First-principles data

Q: What does HSE06 ΔSCF on r2SCAN geometries give for Ga on Al's site next to S on N's site in wurtzite AlN (space group P63mc) (charge -1, atom: Ga with 3 N at 2.06 to 2.08 Å, 1 S at 2.44 Å and 2 Al at 2.44 to 2.45 Å, part of the defect) (remark: such values missed their lab check, which had only other elements)?
A: The Ga 2p XPS chemical shift vs. Ga on the Al site (q = 0) is -1.73 eV.

Q: What does r2SCAN ΔSCF give for Mo at the Ga position in cubic gallium monophosphide (charge -1, atom: Ga with 4 P at 2.36 to 2.37 Å, 3.8 Å from the defect) (remark: such values missed their lab check, which had only other elements; one k-point can split like atoms by about 0.3 eV)?
A: The ΔBE(Ga 2p) vs. defect-free bulk is -0.47 eV, the initial-state component of the gallium 2p XPS chemical shift, referenced to the defect-free host is -0.36 eV and the final-state term of the Ga 2p CLS (referenced to the defect-free bulk) is -0.11 eV.

Task: estimate the r2SCAN ΔSCF result for a Se–As defect pair (Se_As–As_Ga) in zinc-blende gallium monoarsenide (space group F-43m, no. 216) (charge +1, atom: Ga with 3 As at 2.42 to 2.45 Å and 1 Se at 2.46 Å, 2.5 Å from the defect) (remark: such values missed their lab check, which had only other elements; one k-point can split like atoms by about 0.3 eV).
Answer: ΔBE(Ga 2p) vs. defect-free bulk 0.41 eV, initial-state component of the gallium 2p XPS chemical shift, referenced to the defect-free host 0.37 eV and final-state term of the Ga 2p CLS (referenced to the defect-free bulk) 0.04 eV

Q: What does HSE06 ΔSCF on r2SCAN geometries give for a Ga atom (neighbours O at 1.82, 1.86 and 1.88 Å; H at 1.61 Å; nearest metal Ga at 3.14 Å; 1.61 Å from the defect) at an O vacancy holding one H (charge +1; as H on metal; the missing O was bonded to 2 In and 1 Ga; nearest metals Ga at 1.9 Å, In at 2.3 Å, In at 2.6 Å, In at 3.2 Å and In at 3.4 Å) in amorphous indium-gallium oxide (2:1 In:Ga) (remark: not checked against measurements; a learned potential made the glass; without the cell's charged background, about 0.2 eV higher per unit of positive charge)?
A: The Ga 2p XPS binding energy shift vs. the mean over Ga atoms in the defect-free film is 0.31 eV.

Q: What does HSE06 ΔSCF give for a Ga atom (bonded to 2 O at 1.84 to 1.97 Å and 2 N at 1.94 to 1.95 Å; 2.1 Å from the defect's centre; 0.3 Å into the GaN from the interface at the Ga face (0001) of GaN) at interstitial H (charge +1; 1.3 Å into the GaN from the interface at the Ga face (0001) of GaN) in a stack of Al2O3/GaN(0001) (remark: atoms' shifts narrowly missed their lab check; one small model of the interface; the glass has partly ordered)?
A: The ΔBE(Ga 2p) vs. the interior average of defect-free GaN is 1.26 eV.

Q: What does r2SCAN ΔSCF on HSE06 geometries give for a Ga atom (bonded to 5 O at 1.83 to 2.17 Å; 3.6 Å from the defect's centre; 0.2 Å into the β-Ga2O3 from the interface) at interstitial H (charge +1; 0.5 Å into the amorphous Al2O3 from the interface) in a stack of a-Al2O3/(-201) β-Ga2O3 heterostructure (remark: atoms' shifts narrowly missed their lab check; one small model of the interface; the glass has partly ordered)?
A: The core-level Ga 2p binding-energy shift relative to the mean line inside the β-Ga2O3 without the defect is 0.53 eV.

Q: What does LAK ΔSCF on r2SCAN geometries give for a Ga atom (with a share of the trapped electrons; neighbours O at 1.90, 1.92 and 1.94 Å; nearest metal In at 2.65 Å; 1.74 Å from the defect) at an O vacancy with one H 3.2 Å away (charge -1; as H on metal; the missing O was bonded to 1 In and 2 Ga; the metals nearest to the vacant site are In at 1.7 Å, Ga at 1.7 Å, Ga at 2.2 Å, Ga at 2.6 Å and Ga at 3.5 Å) in amorphous indium-gallium oxide (1:1 In:Ga) (remark: not checked against measurements; a learned potential made the glass; metals trap two of the electrons, and in HSE06 such forms are almost never as stable as charge +1; includes a lasting rearrangement of the glass; without the cell's charged background, about 0.2 eV higher per unit of positive charge)?
A: The Ga 2p XPS binding energy shift vs. the mean over Ga atoms in the defect-free film is -0.56 eV.

Q: What does r2SCAN ΔSCF give for a H–vacancy defect pair (H_i–V_Ga) in gallium(III) antimonide-I (charge -2, atom: Ga with 4 Sb at 2.63 to 2.69 Å, 4.2 Å from the defect) (remark: such values missed their lab check, which had only other elements; one k-point can split like atoms by about 0.3 eV)?
A: The ΔBE(Ga 2p) vs. defect-free bulk is -0.51 eV, the initial-state component of the gallium 2p XPS chemical shift, referenced to the defect-free host is -0.50 eV and the final-state term of the Ga 2p CLS (referenced to the defect-free bulk) is -0.01 eV.

Task: estimate the LAK ΔSCF on r2SCAN geometries result for a Ga atom (neighbours O at 1.80, 1.87 and 1.90 Å; H at 1.60 Å; nearest metal Ga at 2.83 Å; 1.6 Å from the defect) at an O vacancy holding one H (charge +1; as H on metal; the missing O was bonded to 2 Ga and 2 Zn; nearest metals Ga at 1.7 Å, Ga at 2.2 Å, Zn at 2.5 Å, Zn at 2.5 Å and Zn at 2.9 Å) in amorphous gallium-zinc oxide (2:1 Ga:Zn) (remark: not checked against measurements; a learned potential made the glass; without the cell's charged background, about 0.2 eV higher per unit of positive charge).
Answer: Ga 2p XPS binding energy shift vs. the mean over Ga atoms in the defect-free film 0.14 eV

Task: estimate the PBEsol ΔSCF on r2SCAN geometries result for a S–Be defect pair (S_N–Be_Ga) in wurtzite gallium mononitride (space group P6_3mc, no. 186) (charge 0, atom: Ga with 3 N at 1.91 to 1.92 Å and 1 S at 2.24 Å, 2.2 Å from the defect) (remark: such values missed their lab check, which had only other elements).
Answer: ΔBE(Ga 2p) vs. defect-free bulk 0.27 eV

Q: What does HSE06 ΔSCF on r2SCAN geometries give for a Ga atom (neighbours O at 1.82, 1.82, 1.90 and 1.92 Å; nearest metal Ga at 2.65 Å; 3.52 Å from the defect) at an O vacancy (charge +2; the missing O was bonded to 2 Ga and 1 Zn; nearest metals Ga at 2.0 Å, Zn at 2.1 Å, Zn at 2.7 Å, Ga at 3.2 Å and Ga at 3.2 Å) in amorphous phase of In-Ga-Zn-O with 2:3:1 cation stoichiometry (remark: not checked against measurements; a learned potential made the glass; includes a lasting rearrangement of the glass; without the cell's charged background, about 0.2 eV higher per unit of positive charge)?
A: The Ga 2p XPS binding energy shift vs. the mean over Ga atoms in the defect-free film is 0.81 eV.

Task: estimate the r2SCAN ΔSCF result for a Ga atom (neighbours O at 1.82, 1.83 and 1.88 Å; H at 1.67 Å; nearest metal Ga at 2.78 Å; 1.67 Å from the defect) at an O vacancy holding one H (charge -1; as H on metal; the missing O was bonded to 2 In and 2 Ga; nearest metals Ga at 1.7 Å, Ga at 1.9 Å, In at 2.9 Å, In at 3.4 Å and In at 3.4 Å) in amorphous phase of In-Ga-Zn-O with 3:2:1 cation stoichiometry (remark: not checked against measurements; a learned potential made the glass; it may ionize in a larger cell; metals trap two of the electrons, and in HSE06 such forms are almost never as stable as charge +1; includes a lasting rearrangement of the glass; without the cell's charged background, about 0.2 eV higher per unit of positive charge).
Answer: Ga 2p XPS binding energy shift vs. the mean over Ga atoms in the defect-free film 0.61 eV